Calculated properties

Q: What does HSE06 hybrid DFT give for tetragonal Pd5CoAs [P4/mmm, #123]?
A: The calculated band gap is 0.00 eV.

Task: estimate the r²SCAN+rVV10 result for orthorhombic Ga2Sr3P4 [Pnnm, #58].
Answer: calculated band gap 0.78 eV